Calculated properties

a free-standing fluorite-type CeO$_2$ (Fm-3m) nanosheet with (111) faces and 5 cation layers (relaxed in-plane lattice parameters, as-cut surface areas, clean surfaces) was studied in one-shot HSE06 on r²SCAN+rVV10 orbitals and geometries (remark: not checked against measurements; the k-mesh can miss a band edge), where its energy from the valence band maximum to the vacuum level (average of both surfaces) equals 7.33 eV. Within one-shot HSE06 on r²SCAN+rVV10 orbitals and geometries, a free-standing (111) slab of cubic (Fm-3m) HfO$_2$ with 5 cation layers (after replacement of 2 O with 2 NH per 44 Å² on each of the two surfaces) (remark: not checked against measurements; the film left that phase as it relaxed, and what it became depends on the search; sensitive to the arrangement of H; the k-mesh can miss a band edge) is found to have an energy from the valence band maximum to the vacuum level (average of both surfaces) of 6.15 eV, a depth of the conduction band minimum below the vacuum level, averaged over both faces of 1.08 eV and a theoretical bandgap energy (counting any surface states) of 5.1 eV. a free-standing (101) film of 8 cation layers cut from polar orthorhombic (Pca21) Hf0.5Zr0.5O2 (polar axis c, Hf and Zr in alternate planes, with 1 HF taken up on each face per 37 Å² cell) was studied in HSE06 on r²SCAN+rVV10 geometries (remark: this method missed its lab check; it may have no barrier to the lower form; sensitive to the arrangement of H; only metastable; the k-mesh can miss a band edge), where its IP (bulk VBM, P⁺ surface) equals 7.39 eV and its bulk-referenced ionization potential of the negatively polarized surface equals 9.77 eV.